Simulation summary

- C5Ti4W in R3m: PET-OMAD-S (machine-learned potential) C11 134.6 GPa, C12 368.9 GPa, C13 48.44 GPa, C33 300.4 GPa, C44 52.54 GPa
- Al7P2As3N2 in R3m: PET-OMat-S (machine-learned potential) lowest optical phonon frequency at Γ (imaginary shown as negative) 43.55 cm-1
- Cr3Pt13 in Amm2: HSE06 (remark: not the ground state) calculated Eg 0.0 eV
- O49W18 in P2/m, under biaxial strain of +1.5% in the (001) plane: HSE06 (remark: doubtful: the cell isn't fully relaxed) calculated Eg 0.0 eV
- Ag3BrI2 in Imm2: PBEsol lowest optical phonon frequency at Γ (imaginary shown as negative) 22.05 cm-1
- LaNa2SbSe4 in P2/m: WC (remark: doubtful: it includes the strain energy of another functional's geometry) heat of formation -1.2 eV/atom
- AgF6Na2Tl in R3, pressure: 2.5 GPa: r2SCAN average electron effective mass 0.61 m_0
- HfSiTi in P4/nmm: LDA (remark: doubtful: it includes the strain energy of another functional's geometry) heat of formation -0.8 eV/atom